DFT results

At the SG4 level, the (10-11) surface of rhombohedral AgSnBi (R-3m, no. 166) (thickness t = 11.5 Å) (remark: doubtful: it includes the strain energy of another functional's geometry) shows a surface energy γ of 0.50 J/m2.
According to DFT (PBEsol), the (010) surface of orthorhombic W₂NiB₂ (Immm, no. 71) (thickness t = 9.1 Å) has a surface energy γ of 3.47 J/m2.
At the r2SCAN+rVV10 level, the (100) surface of Mn4Co3Ni (I4/mmm) (10.0 Å film) (remark: doubtful: it includes the strain energy of another functional's geometry) shows a surface energy γ of 2.68 J/m2.
At the r2SCAN+SOC level, the (010) surface of monoclinic Sr₂AgAl (P2₁/m, no. 11) (thickness t = 11.6 Å) shows a surface energy γ of 0.65 J/m2.
At the DFT (PBEsol) level, the (001) surface of InI2 (Pnna) (11.0 Å film) shows a surface energy γ of 0.05 J/m2.
At the r2SCAN+rVV10 level, the (010) surface of orthorhombic Ni₅Si (Pmmn, no. 59) (thickness t = 10.9 Å) shows a surface energy γ of 2.78 J/m2.
According to MS-PBEl, the (100) surface of LaNi2BiSb (P4/nmm) (4.5 Å film) (remark: doubtful: it includes the strain energy of another functional's geometry) has a surface energy γ of 0.70 J/m2.
At the DFT (PBEsol) level, the (110) surface of tetragonal WPd₈ (I4/mmm, no. 139) (thickness t = 17.4 Å) shows a surface energy γ of 1.79 J/m2.
At the DFT-LDA level, the (100) surface of orthorhombic Ti₂ZnAl₃ (Cmmm, no. 65) (thickness t = 5.8 Å) (remark: doubtful: it includes the strain energy of another functional's geometry) shows a surface energy γ of 2.22 J/m2.
According to HSE06 hybrid DFT, the (001) surface of tetragonal MnNi₂ (I4₁/amd, no. 141) (thickness t = 16.2 Å) (remark: doubtful: it includes the strain energy of another functional's geometry) has a surface energy γ of 1.33 J/m2.
At the HSE03 level, the (100) surface of tetragonal Pd₆ZnSi (I4/mmm, no. 139) (thickness t = 6.1 Å) (remark: doubtful: it includes the strain energy of another functional's geometry) shows a surface energy γ of 1.29 J/m2.
At the r2SCAN+rVV10 level, the (110) surface of tetragonal MnFe₂PdNi₂ (P4/mmm, no. 123) (thickness t = 5.5 Å) shows a surface energy γ of 2.30 J/m2.
At the DFT (PBEsol) level, the (100) surface of Al5P2Sb3 (I-4m2) (6.2 Å film) shows a surface energy γ of 0.73 J/m2.
At the r2SCAN+D3(BJ)-ATM level, the (10-11) surface of ilmenite-type ZnSnO3 (R-3) (13.1 Å film) shows a surface energy γ of 2.04 J/m2.
According to HISS, the (010) surface of monoclinic Ag₂Te₂Se (C2/m, no. 12) (thickness t = 8.2 Å) (remark: doubtful: it includes the strain energy of another functional's geometry) has a surface energy γ of 0.27 J/m2.
According to AM05, the (10-11) surface of rhombohedral Cu₃Al₂ (R-3m, no. 166) (thickness t = 7.0 Å) has a surface energy γ of 1.66 J/m2.
According to HISS, the (001) surface of monoclinic Ca₂SiO₄ (C2/c, no. 15) (thickness t = 14.9 Å) (remark: doubtful: it includes the strain energy of another functional's geometry) has a surface energy γ of 0.77 J/m2.
At the DFT (PBEsol) level, the (100) surface of orthorhombic GaAl₄P₂As₃ (Imm2, no. 44) (thickness t = 4.0 Å) shows a surface energy γ of 0.69 J/m2.
At the DFT (PBEsol) level, the (101) surface of tetragonal ordered IrIn₀.₂Al₀.₈ (P4/mmm, no. 123) (thickness t = 8.8 Å) shows a surface energy γ of 2.73 J/m2.
According to DFT (PBEsol), the (110) surface of tetragonal Mg₅HfAg₄ (P4/mmm, no. 123) (thickness t = 4.5 Å) has a surface energy γ of 1.06 J/m2.
According to DFT (PBEsol), the (110) surface of tetragonal Fe₃Pt₂Ni (P4/mmm, no. 123) (thickness t = 5.6 Å) has a surface energy γ of 2.53 J/m2.
At the HSE06 hybrid DFT level, the (001) surface of monoclinic GaNbO₄ (P2/c, no. 13) (thickness t = 9.9 Å) shows a surface energy γ of 1.26 J/m2.
At the DFT (PBEsol) level, the (100) surface of monoclinic Sb₅Se₅S₂ (C2/m, no. 12) (thickness t = 13.1 Å) shows a surface energy γ of 0.31 J/m2.
At the rev-vdW-DF2 level, the (100) surface of tetragonal LaPd₂GaGe (P4/nmm, no. 129) (thickness t = 4.3 Å) (remark: doubtful: it includes the strain energy of another functional's geometry) shows a surface energy γ of 1.29 J/m2.